DFT results

| formula | space group | theory | result |
|---|---|---|---|
| YNb2Co2 | I4/mmm | r2SCAN | interband ε2 at 3 eV 23; interband ε2 at 5 eV 11 |
| La2Ru2Ge2C | C2/m, monoclinic | r2SCAN | interband ε2 at 0.5 eV 43; interband ε2 at 0.75 eV 29; interband ε2 at 1 eV 20; interband ε2 at 1.25 eV 19; interband ε2 at 1.5 eV 19; interband ε2 at 2 eV 15 |
| Sr2Ca6IrAu | Fm-3m | r2SCAN | interband ε2 at 3 eV 3.7; interband ε2 at 5 eV 2.6 |
| ErNi4Cd | F-43m, cubic | r2SCAN | interband ε2 at 0.5 eV 70; interband ε2 at 0.75 eV 77; interband ε2 at 1 eV 41; interband ε2 at 1.25 eV 41; interband ε2 at 1.5 eV 32; interband ε2 at 2 eV 17 |
| CaCo2Si | R-3m | r2SCAN | interband ε2 at 3 eV 9.8; interband ε2 at 5 eV 4.5 |
| ZrRhIr | P63/mmc, hexagonal | r2SCAN | interband ε2 at 3 eV 20; interband ε2 at 5 eV 18 |
| Sc2AlB6 | P6/mmm, hexagonal | r2SCAN | interband ε2 at 0.5 eV 53; interband ε2 at 0.75 eV 34; interband ε2 at 1 eV 19; interband ε2 at 1.25 eV 14; interband ε2 at 1.5 eV 10; interband ε2 at 2 eV 6.3 |
| Ba2Zn6Sn3 | P-62m, hexagonal | r2SCAN | interband ε2 at 3 eV 18; interband ε2 at 5 eV 4.9 |